Crystal, Symmetry, System, Method, Electron affinity [eV]
Sc2BiN3, Immm, "(0 1 0) face, 7.2 Å thin film", HSE, 2.78